Within r²SCAN+rVV10, tris(acetylacetonato)iridium adsorbed on clean TiN(100) (slab cell with a surface area of 1.78 nm²) (remark: not checked against measurements; the adsorbed molecule has a nearly broken bond) is found to have an E_ads of the molecule (negative = bound) of -3.85 eV.
Within ωB97M-V//r²SCAN+rVV10, H2 adsorbed on amorphous HfO₂ (6.7 OH per nm²) that has undergone O-H* + MoO₂Br₂ → O-MoO₂Br* + HBr (slab cell with a surface area of 1.19 nm²) (remark: not checked against measurements; one patch of a glass that a learned potential made) is found to have an E_ads of the molecule (negative = bound) of -0.16 eV.